Calculations on Ti4GaC2Bi [P-6m2] with r²SCAN yield a reflectance (450 nm) of 42 %, a reflectance (550 nm) of 50 %, a reflectance (633 nm) of 55 % and a reflectance (650 nm) of 56 %.

With r²SCAN, we obtain for tetragonal ZrPd12Bi3 [P4/mmm] a reflectance (450 nm) of 59 %, a reflectance (550 nm) of 63 %, a reflectance (633 nm) of 62 % and a reflectance (650 nm) of 62 %.

Calculations on trigonal CaAgAu2Al2 [P-3m1] with r²SCAN yield a reflectance (450 nm) of 53 %, a reflectance (550 nm) of 64 %, a reflectance (633 nm) of 66 % and a reflectance (650 nm) of 66 %.

With r²SCAN, we obtain for cubic VMnFeRu [F-43m] a reflectance (450 nm) of 64 %, a reflectance (550 nm) of 64 %, a reflectance (633 nm) of 62 % and a reflectance (650 nm) of 62 %.

Calculations on tetragonal Sc5CoAl4 [P4/mmm] with r²SCAN yield a reflectance (450 nm) of 53 %, a reflectance (550 nm) of 55 %, a reflectance (633 nm) of 55 % and a reflectance (650 nm) of 56 %.

With r²SCAN, we obtain for Ba2Pd6ZnBi [C2/m] a reflectance (450 nm) of 52 %, a reflectance (550 nm) of 55 %, a reflectance (633 nm) of 53 % and a reflectance (650 nm) of 52 %.

With r²SCAN, we obtain for MgZrCuZn [F-43m] a reflectance (450 nm) of 54 %, a reflectance (550 nm) of 49 %, a reflectance (633 nm) of 52 % and a reflectance (650 nm) of 54 %.

Calculations on orthorhombic Y3Sc2Al3 [Immm] with r²SCAN yield a reflectance (450 nm) of 54 %, a reflectance (550 nm) of 58 %, a reflectance (633 nm) of 56 % and a reflectance (650 nm) of 55 %.

With r2SCAN+rVV10, we obtain for tetragonal Y5HgSe4 [I4/m] a reflectance (450 nm) of 36 %, a reflectance (550 nm) of 42 %, a reflectance (633 nm) of 47 % and a reflectance (650 nm) of 48 %.

With r²SCAN, we obtain for ScTaB4 [P6/mmm] a reflectance (450 nm) of 51 %, a reflectance (550 nm) of 53 %, a reflectance (633 nm) of 55 % and a reflectance (650 nm) of 55 %.

Calculations on Hf4TiRu5 [P4/mmm] with r²SCAN yield a reflectance (450 nm) of 51 %, a reflectance (550 nm) of 53 %, a reflectance (633 nm) of 54 % and a reflectance (650 nm) of 54 %.

With r²SCAN, we obtain for orthorhombic Pt2AuIn2 [Immm] a reflectance (450 nm) of 53 %, a reflectance (550 nm) of 48 %, a reflectance (633 nm) of 53 % and a reflectance (650 nm) of 55 %.